Simulation summary

Task: estimate the r2SCAN result for Y substituting for Am in a sheet of AmOBr (25% Y) (remark: doubtful).
Answer: N(E) within ~0.4 eV of EF 0.627 states/eV per atom and DOS spin polarization near EF 100 %

Task: estimate the r2SCAN result for the point defect Pd_Co in rhombohedral CoRu10Mo [R-3, #148] (1 in 4).
Answer: N(E) within ~0.4 eV of EF 1.051 states/eV per atom

Task: estimate the vdW-DF-cx result for the point defect Si_Ga (12-fold site) in hexagonal Ga6Cu4Y [P-6m2, #187] (8.33% Si).
Answer: N(E) within ~0.4 eV of EF 0.306 states/eV per atom

Task: estimate the HSE06 result for W-site vanadium in cubic Al12W [Im-3, #204] (1 in 4) (remark: doubtful).
Answer: N(E) within ~0.4 eV of EF 0.297 states/eV per atom

Q: What does HSEsol give for the neutral point defect v_Pt (next to 6 Cu and 6 Pt) in tetragonal Cu2Pt3 [P4/m, #83] (30-atom cell)?
A: The N(E) within ~0.4 eV of EF is 0.543 states/eV per atom.

Task: estimate the r2SCAN result for the neutral point defect v_Zr (site 2 of 2) in tetragonal In5TiZr4 [P4/mmm, #123] (40-atom cell).
Answer: N(E) within ~0.4 eV of EF 0.620 states/eV per atom

Q: What does HSEsol give for orthorhombic Ag3Pt13 [Amm2, #38]?
A: The N(E) within ~0.4 eV of EF is 0.860 states/eV per atom.

Task: estimate the r2SCAN result for the neutral point defect Ga_Pt (site 2 of 4) in tetragonal GaPt9Hf2 [P4/mmm, #123] (24-atom cell).
Answer: N(E) within ~0.4 eV of EF 0.268 states/eV per atom

Q: What does optB88-vdW give for the neutral point defect v_Ag in triclinic ZnAg2BaF8 [P-1, #2] (36-atom cell)?
A: The N(E) within ~0.4 eV of EF is 0.343 states/eV per atom.

Q: What does optPBE-vdW give for the point defect As_Si (next to 4 Si, 7 Ti and 1 V) in orthorhombic VTi7Si8 [Pmmm, #47] (1 in 16)?
A: The N(E) within ~0.4 eV of EF is 0.663 states/eV per atom.

Measurements on GaFe3 (Fm-3m) find an ordered moment of 1.5 μB (for Fe, 298 K, site A).
Q: What does LDA give for D03 GaFe3?
A: The N(E) within ~0.4 eV of EF is 1.092 states/eV per atom, the DOS spin polarization near EF is -6.54 % and the largest single-site spin moment (m_max) is 2.309 μB.

Task: estimate the r2SCAN result for orthorhombic Cu4La2As2P [C222_1, #20].
Answer: N(E) within ~0.4 eV of EF 0.430 states/eV per atom and enthalpy of mixing ΔH_mix from the I-4m2 end members La2Cu4P3 and La2Cu4As3 14.86 meV/atom

Q: What does HSE06 give for the point defect As_Si (3-fold site) in orthorhombic PtZrSi2 [Cmcm, #63] (1 in 36)?
A: The N(E) within ~0.4 eV of EF is 0.190 states/eV per atom.

Q: What does PBEsol give for the neutral point defect In_Ba in tetragonal InCu2BaS4 [I-42m, #121] (32-atom cell) (remark: doubtful: the average over energy may be far from the value at the Fermi level itself, and can even change the other way)?
A: The N(E) within ~0.4 eV of EF is 0.313 states/eV per atom.

Q: What does r2SCAN give for the point defect In_Pt in L10 PtCo (25% In)?
A: The N(E) within ~0.4 eV of EF is 0.655 states/eV per atom, the DOS spin polarization near EF is -58.61 %, the total spin moment ms of the cell is 8.625 μB and the largest single-site spin moment (m_max) is 2.078 μB.

Task: estimate the r2SCAN result for Ti2TaMoCo12 [Fmm2] (remark: doubtful).
Answer: N(E) within ~0.4 eV of EF 0.811 states/eV per atom, DOS spin polarization near EF -45.58 %, largest single-site spin moment (m_max) 1.554 μB and enthalpy of mixing ΔH_mix from the Pmm2 end members TiMoCo6 and TiTaCo6 -1.077 meV/atom